With r2SCAN+D3(BJ), we obtain for YTeBr (space group Pmmn, #59) a lattice parameter along the a axis of 4.216 Å, a lattice constant b of 6.080 Å and a length of lattice vector c of 8.133 Å.